Simulation summary

compound & space group & theory & result \\
\hline
tetragonal Ca2Cr2GeO7 & P-42_1m, No. 113 & PBE+U & formation energy -2.46 eV/atom \\
ReSTe & R3m & PBE+D3(BJ) & density of states within about 0.2 eV of the Fermi level 0.749 states/eV per atom; mean Fermi velocity 3.207 10⁵ m/s \\